hybrid DFT (HSE06) run on Ga3Ge2O14Pb3Sb (space group P321, No. 150), neutral missing Ga atom (v_Ga), 46-atom simulation cell, with respect to the elemental phases finished: formation energy = 9.0 eV
DFT (PBEsol) run on C4MoNbSi2 (space group P3m1, No. 156), In incorporated on the Mo sublattice (In_Mo), substitution level 1/4 finished: substitutional energy = 0.9 eV
HISS run on Mn2O8WZr (space group Cmmm, No. 65) (remark: not the ground state) finished: maximum atom-resolved spin moment = 3.553 μB
hybrid DFT (HSE06) run on AuK₅P₂ (space group P6₃/mmc), Rb substituting for K (next to 7 K and 4 P), 1 out of 30 finished: computed largest Eg near the Fermi energy = 1.099 eV, computed HOMO-LUMO gap = 1.099 eV
DFT (r2SCAN) run on HgTm (space group Pm-3m, No. 221) finished: magnetic moment per atom = 0.7 Bohr magnetons per atom
mTASK run on C3Hf7 (space group R-3m, No. 166), neutral missing Hf atom (v_Hf) (site 2 of 4), supercell of 30 atoms finished: mean density of states in a window of roughly ±0.4 eV centred on EF = 0.519 states/eV per atom
BEEF-vdW run on Al3GaIn4P8 (space group Cm, No. 8), neutral P antisite on the In site (P_In) (site 2 of 3), supercell of 32 atoms finished: computed largest Eg near the Fermi energy = 0.548 eV, computed HOMO-LUMO gap = 0.316 eV
M11 run on Al4P2AsSb (space group P3m1), neutral Al vacancy (next to 1 As and 3 Sb), 72-atom cell finished: maximum atom-resolved spin moment = 0.172 μB